Computed values

Formula; System; Theory; Shortest Cl-Ti bond length between adsorbate and surface [Å]
Cl2 adsorbed on bare Ti-terminated TiN(111); coverage 1.08 per nm², reacted: split into 2 × Cl (on Ti), 1 Cl-Cl bond opened; rev-vdW-DF2; 2.50